First-principles data

Compound & Space group & System & Theory & Remark & Result & lab value \\
\hline
tetragonal Mg-Rh-Cu compound Mg$_{5}$RhCu & #123 & - & r²SCAN+SOC & - & volume 18.9 Å³ per atom & - \\
monoclinic Cr-Ir-Co-Ni compound Cr$_{2}$Ir$_{2}$CoNi & #6 & - & PBEsol & - & energy of formation -0.14 eV per atom & - \\
double perovskite Cs$_{2}$NaYBr$_{6}$ & - & +0.8% (001) biaxial strain & PBEsol & doubtful & hole mass (harmonic mean over directions) 1.340 m_e & - \\
tetragonal SmSF & #129 & P = 8 GPa & PBEsol & - & density of states within about 0.2 eV of the Fermi level 2.845 states/eV per atom; spin polarisation near the Fermi level 99.47 %; largest spin moment on one atom 5.089 μB & - \\
BaSrHg2Sb2 & P-3m1 & at 6 GPa & r²SCAN & - & density of states within about 0.2 eV of the Fermi level 0.290 states/eV per atom & - \\
orthorhombic Zr-Ag-Mg-Sn compound Zr$_{2}$Ag$_{2}$Mg$_{3}$Sn & #69 & - & r²SCAN & - & energy of formation -0.15 eV per atom & - \\
monoclinic Mn$_{8}$P$_{2}$Sb$_{5}$As & #8 & - & HISS & - & net moment 1.72 μB per atom & - \\
tetragonal Zr-Pt-Ga compound ZrPt$_{2}$Ga & #131 & - & r²SCAN+SOC & - & energy of formation -0.80 eV per atom & - \\
monoclinic strontium nitride (Sr$_{3}$N$_{2}$) & #12 & ε_[100] = -3%, uniaxial & PBEsol & - & calculated smallest direct gap 0.930 eV & - \\
TaW2Ti4Cu2 & C2/m & - & MACE-MPA-0 (machine-learned potential) & - & bulk modulus 150 GPa & - \\
CI3F & Pnma & on the lattice of CBr3F & r²SCAN+D3(BJ)+SOC & - & calculated band gap 1.56 eV & - \\
hexagonal Ba-Pb compound BaPb & #194 & - & SCAN & doubtful: it includes the strain energy of another functional's geometry & energy of formation -0.64 eV per atom & BaPb (Cmcm): formation enthalpy -36 kcal/mol (298 K) \\